Calculated properties

Within r2SCAN, In3Ga3PSb5 in Pm (uniaxial strain ε = +2.4% along [001]) is found to have a d_max from Ga to its first coordination shell of 2.699 Å and an average transverse strain of -0.436 %.
Ca3Cu3Ga6Sn2Si in C2 (at 6 GPa) was studied in r2SCAN, where its d_max from Ga to its first coordination shell equals 2.647 Å and its dilatation ΔV/V equals -7.180 %.
InGa5Al2P2As6 in Fmm2 was studied in r2SCAN, where its d_max from Ga to its first coordination shell equals 2.457 Å.
CeGa in Cmcm ((001) biaxial strain, ε = +1%) was studied in PBEsol, where its d_max from Ga to its first coordination shell equals 2.575 Å and its ε⊥ (normal to the (001) plane) equals -0.716 %.
In5GaN5As in Cm ((001) biaxial strain, ε = +1%) was studied in r2SCAN, where its d_max from Ga to its first coordination shell equals 2.126 Å and its ε⊥ (normal to the (001) plane) equals -0.974 %.
Within HSE06, Ga4AlInN6 in Cmmm is found to have a d_max from Ga to its first coordination shell of 2.162 Å.
Within r2SCAN, Ga4AlSb5 in Cm (uniaxial strain ε = +1.5% along [0001]) is found to have a d_max from Ga to its first coordination shell of 2.683 Å and an average transverse strain of -0.265 %.
Zn2In2GaGe in P1 ((001) biaxial strain, ε = -0.8%) was studied in r2SCAN, where its d_max from Ga to its first coordination shell equals 2.736 Å and its ε⊥ (normal to the (001) plane) equals 0.550 %.
Within r2SCAN+rVV10, YGaI2Cl2 in P-1 (-1% biaxial strain in the (001) plane) is found to have a d_max from Ga to its first coordination shell of 3.257 Å and an ε⊥ (normal to the (001) plane) of 0.901 %.
Within HSE06+D3, AlGa3Te3Se in Cm (+0.5% biaxial strain in the (001) plane) is found to have a d_max from Ga to its first coordination shell of 2.652 Å and an ε⊥ (normal to the (001) plane) of -0.367 %.
Ni3AgCuGa3 in Pmm2 ((100) biaxial strain, ε = -1.5%) was studied in r2SCAN, where its d_max from Ga to its first coordination shell equals 2.789 Å and its ε⊥ (normal to the (100) plane) equals 1.853 %.
Within r2SCAN, GaAlBi2 in Pmm2 ((001) biaxial strain, ε = -3%) is found to have a d_max from Ga to its first coordination shell of 2.724 Å and an ε⊥ (normal to the (001) plane) of 2.825 %.
LiAgCu4Ga2S8 in Amm2 (-1% biaxial strain in the (010) plane) was studied in r2SCAN, where its d_max from Ga to its first coordination shell equals 2.297 Å and its ε⊥ (normal to the (010) plane) equals 1.043 %.
GaAl7P2As6 in Pm ((100) biaxial strain, ε = -1%) was studied in HSE06, where its d_max from Ga to its first coordination shell equals 2.467 Å and its ε⊥ (normal to the (100) plane) equals 0.785 %.
In3GaTe2S2 in F222 (at 1.5 GPa) was studied in r2SCAN, where its d_max from Ga to its first coordination shell equals 3.451 Å and its dilatation ΔV/V equals -5.279 %.
RuGa2 in Fddd ((001) biaxial strain, ε = -0.5%) was studied in HSE06, where its d_max from Ga to its first coordination shell equals 2.760 Å and its ε⊥ (normal to the (001) plane) equals 0.322 %.
Ca2Ga2O5 in Ima2 (uniaxial strain ε = +2.4% along [010]) was studied in r2SCAN, where its d_max from Ga to its first coordination shell equals 2.085 Å and its average transverse strain equals -0.733 %.
C2H12Ga2N2 in P2_1/c (pressurized to 2 GPa) was studied in r2SCAN+D3(BJ), where its d_max from Ga to its first coordination shell equals 1.573 Å and its dilatation ΔV/V equals -12.10 %.
In3Ga5Sb5As3 in Pmm2 ((100) biaxial strain, ε = +1%) was studied in r2SCAN, where its d_max from Ga to its first coordination shell equals 2.673 Å and its ε⊥ (normal to the (100) plane) equals -0.564 %.
NaGaCr2O8 in C2/m ((100) biaxial strain, ε = +1.2%) was studied in HSE06, where its d_max from Ga to its first coordination shell equals 1.982 Å and its ε⊥ (normal to the (100) plane) equals -0.812 %.
Within r2SCAN, Y3GaSe4S2 in P1 ((001) biaxial strain, ε = +3.6%) is found to have a d_max from Ga to its first coordination shell of 2.440 Å and an ε⊥ (normal to the (001) plane) of -3.018 %.
MgGa2SnN4 in Pmm2 (uniaxial strain ε = -3.6% along [010]) was studied in HSE06, where its d_max from Ga to its first coordination shell equals 2.031 Å and its average transverse strain equals 0.903 %.
Within r2SCAN, Pt5Ga3 in Pbam (uniaxial strain ε = -3% along [001]) is found to have a d_max from Ga to its first coordination shell of 3.105 Å and an average transverse strain of 1.458 %.
β-gallium(III) selenide in Cc (uniaxial strain ε = -0.5% along [010]) was studied in HSE06, where its d_max from Ga to its first coordination shell equals 2.472 Å and its average transverse strain equals 0.091 %.